At the r2SCAN+rVV10 level, CdCl6CsIn (P312) shows a zz component of the Cs electric-field-gradient tensor in its principal axis system of -6.63 ×10²¹ V/m², an EFG asymmetry parameter η at the Cs site of 0.00, a Cs quadrupolar coupling magnitude of 0.550 MHz, a highest ν_NQR(Cs) of 0.118 MHz, a zz component of the Cd electric-field-gradient tensor in its principal axis system of 0.89 ×10²¹ V/m² and an EFG asymmetry parameter η at the Cd site of 0.00.

At the DFT-r2SCAN level, CuY8 (P-62m) shows a number of 4d electrons per yttrium atom in filled states of 2.1, an occupied Y 4d band center relative to the Fermi level of -0.91 eV, a number of 3d electrons per copper atom in filled states of 9.7 and an occupied Cu 3d band center relative to the Fermi level of -3.23 eV.

At the DFT-r2SCAN level, La8PdZn2 (C2/m) (remark: metallic, and in good metals electrons carry most of the heat) shows a K/μ of 2.95, a longitudinal acoustic velocity of 2.84 km s⁻¹, a transverse elastic wave velocity vt of 1.37 km s⁻¹, an average sound speed v_avg of 1.54 km s⁻¹, a characteristic Debye temperature Θ of 147 K and a lower limit of lattice thermal conductivity of 0.32 W m⁻¹ K⁻¹.

According to DFT-r2SCAN, BaTiPt (P4/nmm) has a Ti quadrupolar coupling magnitude of 18.5 MHz and a highest ν_NQR(Ti) of 3.97 MHz.

At the DFT-r2SCAN level, Cu4P5Y2 (I4/mmm) shows a zz component of the Y electric-field-gradient tensor in its principal axis system of 0.86 ×10²¹ V/m², an EFG asymmetry parameter η at the Y site of 0.00, a zz component of the Cu electric-field-gradient tensor in its principal axis system of -3.09 ×10²¹ V/m², an EFG asymmetry parameter η at the Cu site of 0.63, a Cu quadrupolar coupling magnitude of 16.5 MHz and a highest ν_NQR(Cu) of 8.76 MHz.

According to DFT-r2SCAN, Ca5PdZn4 (P4/mmm) (remark: metallic, and in good metals electrons carry most of the heat) has a K/μ of 1.77, a longitudinal acoustic velocity of 4.25 km s⁻¹, a transverse elastic wave velocity vt of 2.41 km s⁻¹, an average sound speed v_avg of 2.68 km s⁻¹, a characteristic Debye temperature Θ of 278 K and a lower limit of lattice thermal conductivity of 0.61 W m⁻¹ K⁻¹.

According to r2SCAN+U, Ca5MnO6 (C2/m) has a magnetic moment per atom of 0.00 μB per atom.

According to DFT-r2SCAN, ThRuAl (Pnma) has an average volume of thorium atoms by Bader partitioning of 22.2 Å^3, an average volume of ruthenium atoms by Bader partitioning of 26.8 Å^3 and an average volume of aluminum atoms by Bader partitioning of 11.4 Å^3.